Simulation summary

PET-MAD-S 1.6 (machine-learned potential) run on PbTiO2Se (P4/mmm, No. 123) finished: volume per atom = 16.4 Å^3/atom
PET-OMAD-S (machine-learned potential) run on ordered W0.75Mo0.25O3 (I4mm, No. 107), ε_[110] = -1.6%, uniaxial finished: volume per atom = 13.9 Å^3/atom
DFT (PBE) run on ordered Si0.125Ge0.875 (Pmm2, No. 25), (001) in-plane biaxial strain of -0.5% finished: volume per atom = 23.3 Å^3/atom
r2SCAN meta-GGA run on barium strontium zirconium oxide (BaSrZr2O6) (Amm2, No. 38) finished: E_f = -3.57 eV/atom